Computed values

According to r2SCAN+rVV10, the band of the symmetric C-H stretch of CH3 bonded to N (6 modes per cell) at the reacting site after the step Ge-O-H* + Hf(NMe2)4 → Ge-O-Hf(NMe2)3* + HNMe2 (earlier: GeCl4 binds at O-H and loses Cl as HCl, then H2O replaces the grafted group's Cl with OH, releasing HCl (three times)) on α-cristobalite SiO2(101) with 4.9 single silanols per nm² (1.6 nm² cell) (remark: such values missed their lab check in r2SCAN+rVV10; the product may have lower forms) has a harmonic wavenumber (intensity-weighted mean) of 2938 cm-1, an anharmonic wavenumber (Morse estimate) of 2806 cm-1 and a harmonic wavenumber with D in place of H of 2110 cm-1.
At the PBEsol level, the band of the O-H stretch of weakly hydrogen-bonded OH bonded to Ga and In (one mode per cell) at the reacting site before the step O-H* + O-SiH3* → (O)2SiH2* + H2 (earlier: SiH3(NiPr2) binds at O-H and loses NiPr2 as HNiPr2) on amorphous InGaZnO4 with 6.9 OH per nm² (1.2 nm² cell) (remark: such values missed their lab check in r2SCAN+rVV10; one small patch, and a learned potential made the glass) shows a harmonic wavenumber of 3514 cm-1.
At the PBEsol level, the band of the umbrella of CH3 bonded to Ru and Si (2 modes per cell) at the reacting site after the step SiHMe3 → SiMe3* + H* on clean Ru(0001) surface (1.0 nm² cell) (remark: such values missed their lab check in r2SCAN+rVV10; the product may have lower forms) shows a harmonic wavenumber (intensity-weighted mean) of 1269 cm-1.
According to rev-vdW-DF2, the band of the Hf-O stretch of OH bonded to two Hf (one mode per cell) at the reacting site after the step O-H* + MoO2Cl2 → O-MoO2Cl* + HCl on amorphous HfO2 slab bearing 6.7 OH per square nanometer of surface (1.2 nm² cell) (remark: such values missed their lab check in r2SCAN+rVV10; one small patch, and a learned potential made the glass; the product may have lower forms; less sure, as it couples to atoms that were held) has a harmonic wavenumber of 505 cm-1.
According to rev-vdW-DF2, the band of the rock of NH2 bonded to Si (3 modes per cell) at the reacting site after the step N-H* + SiMe3(NMe2) → N-SiMe2(NMe2)* + CH4 on β-Si3N4(0001) with 6.0 NH2/nm² and 6.0 NH/nm² (1.5 nm² cell) (remark: such values missed their lab check in r2SCAN+rVV10; the product may have lower forms) has a harmonic wavenumber (intensity-weighted mean) of 880 cm-1.
At the rev-vdW-DF2 level, the band of the N-C stretch of CH3 bonded to N (mixed with the C-C stretch of CH3 bonded to C; the lower in wavenumber of 2 such; one mode per cell) at the reacting site after the step O-H* + Hf(NEtMe)4 → O-Hf(NEtMe)3* + HNEtMe on Ge(100)-(2×1) with 0.5 ML OH and 0.5 ML H (one of each on every dimer, OH all on one side of the row) (1.3 nm² cell) (remark: the product may have lower forms) shows a harmonic wavenumber of 1007 cm-1.
According to rev-vdW-DF2, the band of the Al-O stretch of OH bonded to two Al (4 modes per cell) at the reacting site after the step O-H* + MoOCl4 → O-MoOCl3* + HCl on hydroxylated α-Al2O3(0001) slab bearing 15.3 bridging OH per square nanometer of surface (1.4 nm² cell) (remark: such values missed their lab check in r2SCAN+rVV10; the product may have lower forms; less sure, as it couples to atoms that were held) has a harmonic wavenumber (intensity-weighted mean) of 674 cm-1.
According to PBEsol, the band of the antisymmetric C-H stretch of CH3 bonded to three Mo (the lower in wavenumber of 2 such; one mode per cell) at the reacting site before the step Me* + H* → CH4 (earlier: CH4 dissociates at a bond to H) on clean Mo(110) surface (1.1 nm² cell) (remark: such values missed their lab check in r2SCAN+rVV10) has a harmonic wavenumber of 2669 cm-1.